First-principles data

r²SCAN run on La2 O3 in P-3m1, No. 164, A-type structure, in tension along [0001], other stresses relaxed (remark: this method missed its lab check) finished: tensile σ_ideal (first true-stress peak) = 11.3 GPa, ideal strength to Young's modulus ratio = 0.124
r2SCAN+rVV10//rev-vdW-DF2 run on Al3Ti in I4/mmm, (211) surface, outer planes as cut: Al/Al/Ti/Al at depths of 0.0/0.4/0.8/1.3 Å, axes: 3.8 × 3.8 × 8.6 Å (remark: not checked against measurements; the surface reconstructs far from this termination) finished: work function φ = 4.44 eV
PBEsol ΔSCF on r2SCAN+rVV10 geometries run on bare (100) face of TiN, Cl atom (bonded to Ti of the surface) of reacted SiMe3Cl (split into C3H9Si (on N and Ti) and Cl (on Ti)), at a coverage of 0.86/nm² (remark: not checked against measurements; other products may be lower) finished: core-level Cl 2p3/2 binding-energy shift (relative to Cl bonded to Si in gaseous SiMe3Cl, after adding the adsorbate-free surface's work function) = -4.25 eV
r2SCAN+rVV10 run on bare Ru(0001), pentakis(dimethylamido)tantalum adsorbed on a full inhibitor layer of butanethiol (bound by BuSH → C4H9S* + ½ H2; 5.7 per nm²), less one molecule per cell,, 1.57 nm² cell (remark: not checked against measurements) finished: molecular adsorption energy (negative if bound) = -0.69 eV
HSE06-D3(BJ)//r2SCAN+rVV10 run on amorphous SiO2 with 4.1 OH per nm², carrying the product of O-H* + Mo(NtBu)2(NMe2)2 → O-Mo(NtBu)2(NMe2)* + HNMe2, reaction Mo(NtBu)2(NMe2)* + H2 → MoH(NtBu)2* + HNMe2, 1.45 nm² cell (remark: not checked against measurements; one patch of a glass that a learned potential made; the slab has a lower form) finished: activation barrier from the adsorbed state = 1.25 eV, saddle-point energy relative to the isolated reactants = 1.16 eV, ΔE_rxn (separated reactants → adsorbed products) = -0.26 eV, ΔE_rxn (separated reactants → separated products) = 0.70 eV, energy required to desorb the gaseous product = 0.96 eV
ωB97X-D3(BJ) run on transition structure for formation of MoHF5 and Al(CH3)2F via gas-phase ligand exchange of MoF6 with AlH(CH3)2, singlet pathway, elementary step 2 of 2 finished: magnitude of the imaginary vibrational frequency = 90 cm^-1, Hirshfeld charge of the first reactant fragment = -0.23 e
HSE06 run on nitrogen-on-oxygen substitutional defect in InGaZnO4 (amorphous, low density, 5.53 g/cm³), O site, original bond lengths 1.90 Å (Ga) and 2.25, 2.25, 2.32 Å (In) (remark: a learned potential made the glass; not checked against measurements, and a related check on crystals missed; one site in one model) finished: incorporation energy of ½N2 into the O vacancy (initial charge 0, final charge -1, Fermi energy at the CBM, negative if exothermic) = 1.91 eV, incorporation energy of ½N2 into the O vacancy (initial charge +2, final charge -1, Fermi energy at the CBM, negative if exothermic) = 1.17 eV
PBE0-D3(BJ) on r2SCAN+rVV10 geometries run on amorphous SiO2 with one OH group to six Si (modelled as Si36O75H6), reaction Si-OH + HF → Si-F + H2O of one molecule with one Si-OH bond, at one 1.61 Å bond picked as typical, with the attacked Si bonded to 4 O, and the leaving O to 1 H and 1 Si at an angle of 119° to the bond (remark: the glass is a bond-switching model; a higher saddle may lie on the way) finished: theoretical E_g(Γ) at the transition state = 8.06 eV
PBEsol run on Pt_6 on clean ZrN(100), most favorable adsorption geometry found, cluster unreacted with the surface (remark: the same calculation in r2SCAN+rVV10 missed its lab check; a larger cell may hold a lower, longer shape; the program warned about an electronic state) finished: per-atom atomization energy of the supported cluster, to free atoms and the bare surface = 5.79 eV
r2SCAN+rVV10 run on pristine aluminum (111) substrate, Zr atom (bonded to 4 Cl, and to 4 Al of the surface) of intact adsorbed ZrCl4, at a coverage of 0.91/nm² finished: Zr-Cl bond length (min) = 2.39 angstrom, longest Zr–Cl bond length = 2.59 angstrom, distance from Zr to the nearest surface Al atom = 2.89 angstrom, maximum bond length r_max(Zr–Al_surf) = 3.24 angstrom, height above the topmost non-hydrogen atom of the adsorbate-free surface = 2.5 angstrom
RPBE run on individual ruthenium adatom on a two-monolayer pseudomorphic nickel film on Cu(100) (remark: not checked against measurements; the added element's arrangement is assumed) finished: adatom migration barrier for hopping in the most favourable direction = 0.817 eV, E_a for exchange with a surface atom = 0.637 eV
r2SCAN-D4//ωB97X-D3(BJ) run on the gas-phase dissociative ionization e⁻ + GaMe2(NSi2H6) → GaMe(NSi2H6) + CH3⁺ + 2 e⁻ (remark: not checked against measurements) finished: thermochemical threshold E_th(0 K) = 13.14 eV
DD-RSH-CAM run on 3C-SiC, substitutional Ru impurity at the Si site finished: r_min(Ru–C), charge state q = +2 = 1.92 angstrom, off-centre displacement of the Ru atom at charge +2 = 0.01 angstrom, r_min(Ru–C), charge state q = +1 = 1.95 angstrom, off-centre displacement of the Ru atom at charge +1 = 0.00 angstrom, r_min(Ru–C), charge state q = 0 = 1.97 angstrom, off-centre displacement of the Ru atom at charge 0 = 0.00 angstrom
ωB97X-D3(BJ) run on gas-phase reaction between ScCl3 and atomic H yielding ScCl2 and HCl by abstraction finished: q_Sc (Hirshfeld, product 1) = 0.66 e, H-Cl bond length in the second product (bond formed by the reaction) = 1.28 angstrom, BO_Mayer(H–Cl) of the new bond in product 2 = 0.99
B2GP-PLYP-D3(BJ)//ωB97X-D3(BJ) run on dissociative ionization of gaseous LaH2(OH) into LaH(OH) + H⁺ + 2 e⁻ by electron impact (remark: not checked against measurements) finished: thermochemical threshold E_th(0 K) = 16.32 eV
CCSD(T)//ωB97X-D3(BJ) run on gas-phase dissociative ionization e⁻ + Me2CO → CH3C(O)CH2⁺ (rearranged) + H + 2 e⁻, parent molecule: acetone finished: thermochemical threshold E_th(0 K) = 10.84 eV